When the reaction Si2H6* → 2 SiH3* on Ru/Si-terminated CsCl-type RuSi(110) precovered with 14.4 Si per nm² (A = 0.97 nm²) is calculated with r²SCAN+rVV10//rev-vdW-DF2 (remark: not checked against measurements; the surface itself rearranges), the reaction energy at infinite separation of the adsorbed species is -0.56 eV.
When a shorted capacitor of tetragonal (P4mm) KNbO3 (001) between VN(001) electrodes (16 cation planes thick, ending in NbO2 below and KO above, rock-salt VN strained to fit the film, started as one domain, polarized toward the top interface, polarity named as it started, planes counted from the interface that the polarization points away from) is calculated with r²SCAN+rVV10 (remark: not checked against measurements; the film split into two opposed domains, so its polarization and field are only means), the out-of-plane polar cation–anion displacement in cation layer 13 is -0.19 Å, the out-of-plane polar cation–anion displacement in cation layer 14 is -0.16 Å, the out-of-plane polar cation–anion displacement in cation layer 15 is -0.25 Å and the out-of-plane polar cation–anion displacement in cation layer 16 is -0.48 Å.
When Ge on W's site in amorphous W36Si14N50 (mean over sites) is calculated with DFT (r2SCAN) (remark: not checked against measurements; a learned potential made the glass; only 1 site gave a value; sites were chosen for an easy hop of the host's atom), the dopant–vacancy pair binding energy, adjacent W vacancy, positive if attractive is 0.65 eV.
When the Si_Ge–F_O complex in quartz-type germanium(IV) oxide (charge +1, C1 symmetry, local vibrational mode: the highest of 9) is calculated with DFT (r2SCAN) (remark: its lab check passed, but had no case like this; may lie within the host's longitudinal optical band), the harmonic frequency ω is 1041 cm-1 and the harmonic wavenumber for ²⁸Si → ³⁰Si isotopic substitution at the Si atom of the defect is 1033 cm-1.
We ran hybrid DFT (HSE06) on the La_Zr–F_O complex in zircon-type ZrSiO4 (charge -1, spin 1/2, about Cs symmetry, nucleus: Si with 4 O at 1.61 to 1.63 Å, 3.66 Å from the atom with the most spin, mean of 2 alike) (remark: this charge is never the stable one; the isotropic part lacks core polarization) and found that its ²⁹Si Fermi contact term is -0.51 MHz and its anisotropic ²⁹Si hyperfine constant b (A∥ = a + 2b) is -0.59 MHz.
We ran harmonic transition-state theory on RPBE//rev-vdW-DF2 on the reaction SiHCl3* → SiCl3* + H* on Si-terminated tetragonal MoSi2(112) precovered with 4.0 N(CH3)2 per nm² (A = 1.24 nm²) (remark: the barrier may be too low, as DFT didn't follow the whole path; may be too fast, as any rise to the separated fragments isn't counted; the reactant is unbound in this method, so this means little) and found that its base-10 logarithm of the forward reaction rate constant in s⁻¹ at 200 °C is -2.1, its base-10 logarithm of the forward reaction rate constant in s⁻¹ at 300 °C is 0.4 and its base-10 logarithm of the forward reaction rate constant in s⁻¹ at 400 °C is 2.2.
When the S_C–P_Si complex in 4H-carborundum (lowest-energy configuration for each charge state) is calculated with hybrid DFT (HSE06) (remark: not checked against measurements), the relaxation volume in charge state +1 with the Fermi level at the valence band maximum is 9.6 Å3, the relaxation volume ΔV_rel of the +1 charge state, Fermi energy at the conduction band edge is 10.0 Å3, the gradient of formation energy against tensile biaxial strain, (001) plane, charge +1, p-type limit (E_F at VBM) is -319 meV/%, the lowest slope of formation energy vs. tensile strain among defect orientations, uniaxial stress along [100], charge +1, Fermi level at the valence band maximum is -152 meV/% and the maximum strain derivative of the defect formation energy over orientations, uniaxial tension along [100], charge state +1, Fermi level at the VBM is -75 meV/%.
When an O atom (neighbours Ga at 1.87 Å (which has 4 O), Ga at 1.91 Å (4 O), Zn at 1.94 Å (4 O); 2.72 Å from the defect) at an O vacancy holding one H (charge 0; as H on metal; the missing O was bonded to 2 Ga and 1 Zn; nearest metals Ga at 1.6 Å, Zn at 1.8 Å, Ga at 3.0 Å, Zn at 3.3 Å and Ga at 3.4 Å) in a-GaZnO (Ga:Zn = 2:1) is calculated with DFT (r2SCAN) (remark: not checked against measurements; a learned potential made the glass; this form is never the stable one in HSE06), the Fermi contact coupling A_iso of ¹⁷O is -115 MHz, the ¹⁷O hyperfine coupling A_xx (smallest-magnitude principal value) is -100 MHz, the ¹⁷O hyperfine principal value (intermediate in magnitude) is -101 MHz and the largest-magnitude principal value of the ¹⁷O hyperfine tensor is -144 MHz.
We ran DFT (r2SCAN) on interstitial H near the interface of pseudomorphic Ge on Si(001) (5.8 Å into the Ge from interface 1, bonded to 2 Ge at charge +1, bonded to 1 Ge at charge -1) (remark: one site in one model; one charge is only metastable; the same calculation in HSE06 missed its lab check) and found that its (+1/-1) charge transition level above the Ge VBM is -0.18 eV.
We ran HISS on the Ga_As centre near the interface of HfO2-capped GaAs(110) (GaAs side of interface 1 (upper (110) face, against HfO2), 7.3 Å deep, coordinated by 4 Ga) (remark: one site in one model; the same calculation in HSE06 missed its lab check) and found that its U_eff (q = +1) is 0.30 eV, its U_eff (q = 0) is 0.35 eV and its U_eff (q = -1) is 0.37 eV.
When an ordered monolayer of the amine C18H39N (R-NH2 → RNH2*, R = octadecyl) on bare Ag(111) (5.56 molecules per nm², 2 per cell) is calculated with r²SCAN+rVV10 on rev-vdW-DF2 geometries (remark: this kind of calculation missed its lab check; such changes were mostly too negative; not every molecule is bonded to the surface), the overlayer-induced change in work function ΔW is -1.87 eV.
When the Si_Al–Hf_Al complex in wurtzite aluminium nitride (charge -1, spin 1/2, about Cs symmetry, nucleus: Al with 4 N at 1.88 to 1.90 Å, 5.5 Å from the atom with the most spin, mean of 2 alike) is calculated with r²SCAN on HSE06 geometries (remark: the isotropic part lacks core polarization), the isotropic ²⁷Al HFCC is 6.94 MHz and the ²⁷Al anisotropic hyperfine constant b (A∥ = a + 2b) is 0.47 MHz.
We ran DFT (r2SCAN) on an H atom (neighbours In at 1.89 Å (which has 4 O), In at 2.08 Å (5 O); nearest O at 2.67 and 2.85 Å) at an O vacancy holding one H (charge +1; as H on metal; the missing O was bonded to 3 In and 1 Zn; nearest metals In at 2.0 Å, Zn at 2.2 Å, In at 2.2 Å, In at 2.7 Å and Zn at 3.3 Å) in a-InZnO (In:Zn = 2:1) (remark: such values missed their lab check, which had only other elements; a learned potential made the glass) and found that its ²H QCC (C_Q) is 0.041 MHz and its asymmetry parameter of the nuclear quadrupole interaction is 0.47.
We ran hybrid DFT (HSE06) on a Ga vacancy near the SiO2 interface on both polar faces of GaN (1.2 Å into the GaN from interface 2 (N-face (000-1) GaN against SiO2), site bonded to 4 N) (remark: one site in one model; the defect moves or rebonds away from this site; includes a wider rearrangement of the stack; not converged with the cell's size; this method missed its lab check) and found that its U_eff (q = 0) is 1.06 eV and its U_eff (q = -1) is -0.85 eV.
When polar orthorhombic ZrO2 (space group Pca2_1) with 6.25% of the cations replaced by La and 6.25% by Nb ((001) film, -2% biaxial strain, one Zr28La2Nb2O64 SQS, lowest-barrier unconstrained switching path found, 32 f.u.) is calculated with DFT (r2SCAN) (remark: not checked against measurements), the ferroelectric switching barrier is 17.4 meV per formula unit.
We ran PBEsol ΔSCF on r²SCAN geometries on the Sr_La–Al_La complex in A-lanthanum sesquioxide (charge -1, atom: Al with 4 O at 1.79 to 1.81 Å, part of the defect) (remark: such values missed their lab check, which had only other elements) and found that its ΔE_B(Al 2p) relative to Al_La (q = 0) is -0.16 eV.